Computed values

Formula  Space group  Case  Functional  Remark  Result
monoclinic ZrO2  -  W incorporated on the Zr sublattice, charge -1, spin 3/2, about C1 symmetry, nucleus: O with 2 Zr at 2.04 to 2.13 Å and 1 W at 2.12 Å, 2.12 Å from the atom with the most spin  DFT-HSE06  -  PAW-sphere p spin population of the atom 0.007 electrons
t-HfO2 (001) slab in vacuum (P42/nmc, 6 cation layers)  -  indices based on a 3.6 × 3.6 × 5.2 Å unit cell, F substituted for 1 O per 25 Å² on each face, 2 F per O removed  r2SCAN on r2SCAN+rVV10 geometries  not checked against measurements; the film left that phase as it relaxed, and what it became depends on the search; the bare film is only metastable  ΔE_rxn per O exchanged for 2 F (clean-slab reference, HF consumed, H2O formed, negative if favored) -3.059 eV
HfSiO4  I4_1/amd, no. 141  Ti incorporated on the Hf sublattice, charge +1, spin 1/2, about C1 symmetry, nucleus: Ti with 7 O at 1.93 to 2.23 Å, part of the defect, 2.82 Å from the atom with the most spin  DFT-HSE06  -  atomic spin population (Voronoi partitioning) -0.007 electrons; PAW-sphere p spin population of the atom -0.001 electrons; d contribution to the site's PAW-sphere spin magnetisation -0.007 electrons
solid Cr(C10H12O2)(CO)3 (C10H12O2 has SMILES CC1(c2ccccc2)OCCO1)  -  crystalline molecular solid, P-1 symmetry, primitive-cell Z = 2  rev-vdW-DF2  -  ⟨Cr–C⟩ 2.091 Å; shortest non-bonded O...H distance between molecules 2.37 Å; shortest non-bonded C...H distance between molecules 2.65 Å; shortest non-bonded O...C distance between molecules 3.16 Å; shortest non-bonded Cr...O distance between molecules 4.10 Å
hydroxylated (0001) surface of wurtzite ZnO with 5.6 bridging OH groups per nm²  -  surface Zn atom (bonded to 3 O, and to O of the adsorbate; 1.3 Å below the adsorbate-free surface's top heavy atom) beside the adsorbed product of the step O-H* + Sn(OMe)4 → O-Sn(OMe)3* + MeOH, θ = 0.92 nm⁻²  r2SCAN on r2SCAN+rVV10 geometries  the slab has an unscreened polarization field; the product may have lower forms  Bader atomic charge q(Zn) in the electronic ground state 1.30 e; Bader charge on core-ionised Zn, counting the hole's positive charge 1.88 e
initially bare Cu(111), then modified (added H: 13.7 per nm²)  -  recoil ejection of H from the surface, kick along the outward normal to the H atom, which has 3 H-Cu bonds to the surface and is outermost, 0.66 nm² cell at 0 K  r2SCAN+rVV10 on r2SCAN geometries  the same calculation in r2SCAN missed its lab check on differences between elements' cohesive energies  energy required to fully detach neutral H without re-optimisation of any atomic positions 2.72 eV
ScAl7N8  Cm, no. 8  Ce incorporated on the Sc sublattice, alloy with ordered site occupancies  DFT-HSE06  -  Ce–N nearest-neighbour bond length for charge +1 2.13 Å; distance of the Ce atom from the lattice site, charge +1 0.03 Å; Ce–N nearest-neighbour bond length for charge 0 2.22 Å; distance of the Ce atom from the lattice site, charge 0 0.05 Å
Si(100)-(2×1) with 0.5 ML OH and 0.5 ML H (one of each on every dimer, OH all on one side of the row)  -  band of the Mo-O stretch of O bonded to Mo (one mode per cell) at the reacting site after the step O-H* + O-MoO2Cl* → (O)2MoO2* + HCl (earlier: MoO2Cl2 binds at O-H and loses Cl as HCl), cell area 1.2 nm²  rev-vdW-DF2  the product may have lower forms  mean internuclear distance r of the bonds taking part in the stretch 1.698 Å
the aqueous cleavage of the Ge-O bond of Ge(GeH3)3-OGeH3 (a cluster model of germanium's native oxide) by F⁻  -  3 further explicit waters, etchant at 1 mol/L, associative path  PBE0-D3(BJ)/SMD//B3LYP-D4  this method missed its lab check; rough, as its top isn't a saddle  Gibbs free energy barrier at 25 °C (largest rise from the reactants or any preceding minimum) 84.0 kJ/mol; log10(k_Eyring/s⁻¹) per bond at 25 °C with 1 mol/L etchant -1.9
H interstitial near the SiO2/4H-SiC(1-100) interface  -  host a-SiO2, depth from interface 2: 5.6 Å, bonded neighbors: 1 O at q = +1, 1 O at q = -1  TASK  one site in one model; includes a wider rearrangement of the stack; its rebonding leaves an atom further out short of a bond; involves a charge that breaks a bond of the interface's own; the H stays a proton, with its electrons on the stack's own atoms; not converged with the cell's size; its depth differs with its charge; the same calculation in HSE06 missed its lab check  ε(+1/-1) − E_VBM, 4H-SiC 0.55 eV
clean surface of Al2O3 in the amorphous phase  -  C atom (bonded to 3 H and C) of intact adsorbed EtOH, θ = 0.90 nm⁻²  r2SCAN ΔSCF on r2SCAN+rVV10 geometries  not checked against measurements; one small patch, and a learned potential made the glass; at best metastable, as a reacted form is lower  C 1s core-level shift relative to C bonded to 3 H and C in gas-phase EtOH 0.50 eV; initial-state part of the C 1s shift (relative to C bonded to 3 H and C in gaseous EtOH) 1.42 eV; final-state (screening) part of the C 1s shift (relative to C bonded to 3 H and C in gaseous EtOH) -0.92 eV
underdense amorphous InGaZnO4 of density 5.24 g/cm³  -  O atom (neighbours Zn at 1.92 Å (which has 4 O), In at 2.07 Å (4 O), In at 2.12 Å (4 O); 1.87 Å from the defect) at an O vacancy (charge +2; the missing O was bonded to 1 In, 1 Ga and 1 Zn; nearest metals Zn at 1.8 Å, In at 2.3 Å, Ga at 2.5 Å, Ga at 3.5 Å and In at 4.0 Å), broadening width 1 eV, energies corrected to reproduce the experimental peak in ZnO  r2SCAN with a full core hole  not checked against measurements; a learned potential made the glass; includes a lasting rearrangement of the glass  O K-edge absorption cross section at the 1st of 3 peaks 1.13 Mb; peak absorption cross section at the oxygen K edge (2nd peak out of 3) 0.80 Mb; peak absorption cross section σ_peak at the oxygen K edge (3rd peak out of 3) 0.47 Mb
all-amorphous HfO2-on-In3GaZn2O8 stack  -  O atom (bonded to 2 Hf at 2.08 to 2.10 Å and 1 In at 2.13 Å; 1.9 Å from the defect's centre; 0.9 Å into the amorphous HfO2 from the interface) at an O vacancy (charge +2; 0.7 Å into the amorphous In3GaZn2O8 from the interface) in a stack  HSE06 ΔSCF  atoms' shifts narrowly missed their lab check; one small model of the interface  oxygen 1s binding energy minus its average over the interior of the amorphous HfO2 lacking the defect 1.06 eV
individual Ni adatom at the Mg(0001) B-step with triangular microfacets  -  -  transition-state theory on r2SCAN+rVV10  this method missed its lab check on barriers; the adatom is metastable, as it's lower once it enters or rearranges the surface  single-path rate of adatom descent at the step via the hopping mechanism at 25 °C 3600 s⁻¹; single-path rate of adatom descent at the step via the hopping mechanism at 100 °C 230000 s⁻¹; single-path rate of adatom descent at the step via the hopping mechanism at 250 °C 2.6e+07 s⁻¹; single-path rate of adatom descent at the step via the hopping mechanism at 400 °C 3.7e+08 s⁻¹
gas-phase dissociative ionization e⁻ + Sc(NH2)(OiPr)2 → Sc(OiPr)2⁺ + NH2 + 2 e⁻  -  -  PBE0-D3(BJ)//ωB97X-D3(BJ)  not checked against measurements  reaction threshold energy from thermochemistry at 0 K 9.61 eV
bare 4H-SiC(11-20)  -  surface Si atom (bonded to 3 C, and to C and Zn of the adsorbate; level with the adsorbate-free surface's top heavy atom) beside reacted ZnEt2 (split into C2H5Zn (on C and Si) and C2H5 (on Si)), coverage 0.93 per nm²  PBEsol ΔSCF on r2SCAN+rVV10 geometries  its lab check passed, but had no case like this; other products may be lower  Si 2p3/2 core-level binding energy (CLBE, from the surface's pre-adsorption vacuum level, aligned to one measured peak) 105.34 eV; Si 2p3/2 BE shift from the substrate signal -0.23 eV